First-principles data

- CeFe3Al2 in Cmmm: r2SCAN meta-GGA ΔE_f -0.19 eV per atom
- NbBr5 in C2/m: r2SCAN+D4 D_calc 4.29 g/cc, decomposition energy (negative if stable) -108 meV/atom [measured: NbBr5 (orthorhombic): density 4.44 g/cm³ (X-ray density from lattice parameters, X-ray powder diffraction)]
- V3ClF5 in Cmmm: r2SCAN meta-GGA magnetic moment per atom 0.00 Bohr magnetons per atom
- La6Ru3I2 in P-3m1: r2SCAN+rVV10 volume per atom 30.8 Å³/atom
- PtLi2 in P6/mmm: HSE06 hybrid DFT D_calc 8.63 g/cc, decomposition energy (negative if stable) -61 meV/atom
- InNi2La2H5 in P4/mbm: r2SCAN meta-GGA ΔE_f -0.42 eV per atom
- CrBe2LiO4 in P3m1: r2SCAN+U calculated smallest valence-to-conduction band separation at the same k-point 3.74 eV
- Be3MgKF9 in R3: r2SCAN, for one domain at 0 K unsigned longitudinal piezoelectric modulus d in the c direction 1.3 pC/N